DFT results

- Nb2Pt3S8 [Pbam], put: donor, on: anion, density: saturated, kelvin: 300, level: hse06-edges: py-sc-fermi, on r2SCAN+rVV10's energies with HSE06's band edges log10 of the free electron concentration in cm⁻³ at 300 K 17.8, log₁₀ of the number of donor atoms incorporated in the lattice per cubic centimeter 18.3, depth of the electron chemical potential below the bottom of the conduction band at 300 K 0.09 eV
- MgZn₂O₃ [Cmc2₁, orthorhombic], put: donor, on: cation, density: saturated, kelvin: 300, level: hse06-edges: py-sc-fermi, on r2SCAN's energies with HSE06's band edges log10 of the free electron concentration in cm⁻³ at 300 K 17.5, log₁₀ of the number of donor atoms incorporated in the lattice per cubic centimeter 18.0, depth of the electron chemical potential below the bottom of the conduction band at 300 K 0.06 eV